We ran DFT (PBE) on C2PbSi in No. 122 and found that its ΔEf is 0.62 eV per atom.
We ran DFT (PBE) on Al2InO6Y in No. 8 (remark: doubtful: it includes the strain energy of another functional's geometry) and found that its ΔEf is -2.71 eV per atom.
When HfO6Sr2Zr in No. 12 is calculated with MS2, the ΔEf is -3.53 eV per atom.
We ran DFT (PBE) on Al2RhRu in No. 225 and found that its ΔEf is -0.88 eV per atom.
We ran optB88-vdW on BiGeSbSe4 in No. 160 (remark: doubtful: it includes the strain energy of another functional's geometry) and found that its ΔEf is -0.29 eV per atom.
We ran PET-MAD-S 1.6 (machine-learned potential) on AgMo4 in No. 69 and found that its ΔEf is 0.21 eV per atom.
We ran MACE-MPA-0 (machine-learned potential) on C2HfW in No. 123 and found that its ΔEf is -0.42 eV per atom.
When Ga3InSe4 in No. 156 is calculated with PBE+D3(BJ), the ΔEf is -0.53 eV per atom.
We ran SevenNet-0 (machine-learned potential) on CrHI in P63/mmc and found that its ΔEf is -0.06 eV per atom.
We ran PBE+D3(BJ) on NbSSe in No. 160 and found that its ΔEf is -1.02 eV per atom.
We ran DFT (PBE) on PdPt2 in No. 71 (remark: doubtful: it includes the strain energy of another functional's geometry) and found that its ΔEf is 0.00 eV per atom.
When BiLi2NbO6 in No. 148 is calculated with SevenNet-l3i5 (machine-learned potential), the ΔEf is -1.82 eV per atom.
We ran PBE+U on CrF6KNa in No. 186 and found that its ΔEf is -2.90 eV per atom.
We ran PET-MAD-S 1.6 (machine-learned potential) on N3NbZr2 in No. 164 and found that its ΔEf is -1.70 eV per atom.
When O8Ti3Zr in No. 156 is calculated with DFT (LDA) (remark: doubtful: it includes the strain energy of another functional's geometry), the ΔEf is -3.23 eV per atom.
When AlBi6Tl5 in No. 139 is calculated with PET-OMAD-S (machine-learned potential), the ΔEf is 0.03 eV per atom.